Calculated properties

MoW2O9 (Cmmm, orthorhombic), +3% axial strain in the [001] direction by GGA-PBE -> strain energy per atom 20.17 meV per atom, uniaxial stress (tension positive) 13.70 GPa